Computed values

crystal  system  theory  remark  ¹⁷O C_Q [MHz]  asymmetry parameter η of the electric field gradient tensor
amorphous phase of InGaZnO4 (270 K/ps quench)  O atom (bonded to 2 In and 1 Zn; 3.73 Å from the defect) at an O vacancy (charge 0; the missing O was bonded to 2 In and 1 Zn; nearest metals Zn at 1.7 Å, In at 1.8 Å, In at 2.3 Å, Ga at 3.2 Å and Ga at 3.2 Å)  r²SCAN  such values missed their lab check; a learned potential made the glass  3.59  0.59